* HfZrN in P3m1: LDA average DOS within approximately ±0.2 eV of the Fermi level 0.942 states/eV per atom, average v_F 2.679 10⁵ m/s